| crystal | symmetry | functional | result |
|---|---|---|---|
| tetragonal FePt9Zn2 | P4/mmm, #123 | r2SCAN | resistivity times mean free path along worst axis 20.6 ×10⁻¹⁶ Ω m² |
| VMo4 | R-3m | r2SCAN | resistivity times mean free path along worst axis 8.12 ×10⁻¹⁶ Ω m² |
| Ba3Rh7B2 | R-3m | r2SCAN | resistivity times mean free path along worst axis 25.2 ×10⁻¹⁶ Ω m² |
| tetragonal Mn5Co4Ru | P4/mmm, #123 | r2SCAN | resistivity times mean free path along worst axis 16.7 ×10⁻¹⁶ Ω m²; spin polarisation of current 47 % |
| rhombohedral Ca2La3 | R-3m, #166 | r2SCAN | resistivity times mean free path along worst axis 27.8 ×10⁻¹⁶ Ω m²; spin polarisation of current -16 % |
| orthorhombic Ca2LaRu | Cmcm, #63 | r2SCAN+rVV10 | resistivity times mean free path along worst axis 35.0 ×10⁻¹⁶ Ω m² |
| tetragonal La2Ni4Si3P | P4mm, #99 | r2SCAN | resistivity times mean free path along worst axis 13.9 ×10⁻¹⁶ Ω m² |
| tetragonal Ba3CoN2F | P4/mmm, #123 | r2SCAN | resistivity times mean free path along worst axis 195 ×10⁻¹⁶ Ω m² |
| orthorhombic Pd5Cu3 | Cmmm, #65 | r2SCAN | resistivity times mean free path along worst axis 8.77 ×10⁻¹⁶ Ω m² |
| PrNiGa2 | Cmmm | r2SCAN | resistivity times mean free path along worst axis 45.5 ×10⁻¹⁶ Ω m² |
| VNi14Zn | P4/mmm | r2SCAN | resistivity times mean free path along worst axis 13.4 ×10⁻¹⁶ Ω m²; spin polarisation of current 31 % |
| Ca2Ag3 | Cmce | r2SCAN | resistivity times mean free path along worst axis 21.7 ×10⁻¹⁶ Ω m² |